{"compound": "Ar (100)/PdSe (001)", "method": "r2SCAN+rVV10", "work of separation [J m-2]": 0.190, "shortest interatomic distance across the interface [Å]": 2.92, "interface dipole potential [eV]": -0.418}
{"compound": "P63/mmc Sc2O2S(0001) on Fd-3m Ge(111)", "method": "r2SCAN+rVV10 with HSE06 band edges", "valence band lineup (Sc2O2S measured from Ge) [eV]": -2.17, "conduction band lineup (Sc2O2S measured from Ge) [eV]": 0.398}
{"compound": "Ca3MgHf3ZrO12", "space_group": "R3", "system": "(0001) surface", "method": "DFT (r2SCAN)", "surface formation energy [J m-2]": 0.9}
{"compound": "Sb (0001)/LaGa2 (0001)", "method": "r2SCAN+rVV10", "work of separation [J m-2]": 1.86, "shortest interatomic distance across the interface [Å]": 3.32, "contact potential difference V_CPD [eV]": 0.712}
{"compound": "In3ClF2", "space_group": "P4/nmm", "method": "derived from HSE06 and from an estimate of the branch point (r2SCAN+rVV10)", "shifted charge neutrality level (CNL) above the VBM [eV]": -0.3}
{"compound": "Al (110)/AlGa3N4 (010) [wurtzite (11-20)]", "method": "r2SCAN+rVV10", "shortest interatomic distance across the interface [Å]": 1.87, "interface dipole potential [eV]": -0.0604}
{"compound": "amorphous Al0.5Ba0.5O1.07N0.12 on GaN", "method": "dielectric-dependent PBE0", "remark": "a learned potential made the glass", "theoretical forbidden gap width of the dielectric [eV]": 4.43}
{"compound": "rhombohedral Al2O3 (0001)/hexagonal MoS2 (0001) heterointerface, fit 2", "method": "r2SCAN+rVV10 with HSE06 band edges", "valence band lineup (Al2O3 measured from MoS2) [eV]": -1.51, "conduction band lineup (Al2O3 measured from MoS2) [eV]": 5.24}
{"compound": "Cd (0001)/CdF2 (111)", "method": "r2SCAN+rVV10", "remark": "this method failed a lab check: work of separation", "work of separation [J m-2]": 0.602}
{"compound": "Fm-3m LiF(100) on P63mc CdS(10-10)", "method": "r2SCAN+rVV10 with HSE06 band edges", "valence band lineup (LiF measured from CdS) [eV]": -3.65, "conduction band lineup (LiF measured from CdS) [eV]": 6.00}
{"compound": "I41/amd CaCrO4(100) on C2/m As2Te3(001)", "method": "r2SCAN+rVV10", "work of separation [J m-2]": 0.265, "shortest interatomic distance across the interface [Å]": 2.83, "interface dipole potential [eV]": 0.535}
{"compound": "KCl (110)/CuInO2 (01-12)", "method": "r2SCAN+rVV10", "work of separation [J m-2]": 0.769, "shortest interatomic distance across the interface [Å]": 2.59, "interface dipole potential [eV]": -1.48}